Calculated properties

- rhombohedral Al$_{2}$PSb (No. 160), (0001) in-plane biaxial strain of +1%: revTPSS volume 25.1 Å³/atom
- monoclinic Al$_{7}$As$_{8}$Ga (No. 6): PBE+D4 volume 22.9 Å³/atom